DFT results

Calculations on a Zn atom (bonded to 4 O; 3.46 Å from the defect) at an O vacancy (charge +2; the missing O was bonded to 2 Ga and 1 Zn; nearest metals Ga at 2.3 Å, Zn at 2.4 Å, Ga at 2.4 Å, Ga at 3.1 Å and In at 3.5 Å) in InGaZnO4 in the amorphous state with DFT (r2SCAN) (remark: such values missed their lab check; a learned potential made the glass) yield a quadrupole coupling C_Q of ⁶⁷Zn of 20.0 MHz and a field-gradient asymmetry η of 0.36.